{"compound": "low quartz (SiO₂)", "system": "Cu(Si) center, charge -2, spin 1/2, about C2 symmetry, nucleus: O with 1 Si at 1.55 Å and 1 Cu at 1.87 Å, 1.87 Å from the atom with the most spin, mean of 2 alike", "method": "HSE06", "smallest-magnitude principal value of the ¹⁷O hyperfine tensor [MHz]": -12.7, "intermediate-magnitude principal value of the ¹⁷O hyperfine tensor [MHz]": -13.7, "oxygen-17 hyperfine interaction tensor eigenvalue farthest from zero [MHz]": -38.1, "core contribution to the ¹⁷O Fermi contact term [MHz]": 5.96}
{"compound": "monoclinic HfO₂", "system": "Nᵢ-F(O) associate, charge +1, spin 1/2, on the O site with 3 Hf at a mean 2.08 Å, about C1 symmetry, nucleus: O with 3 Hf at 2.04 to 2.14 Å, 2.5 Å from the atom with the most spin", "method": "HSE06", "remark": "this charge is never the stable one", "smallest-magnitude principal value of the ¹⁷O hyperfine tensor [MHz]": -6.01, "intermediate-magnitude principal value of the ¹⁷O hyperfine tensor [MHz]": -6.25, "oxygen-17 hyperfine interaction tensor eigenvalue farthest from zero [MHz]": -33.5, "core contribution to the ¹⁷O Fermi contact term [MHz]": 7.42}